Simulation summary

We ran HSE on rhombohedral BiAlO₃ (space group R3c, rhombohedral) (ε_[11-20] = -1.2%, uniaxial) and found that its average transverse strain is 0.388 %.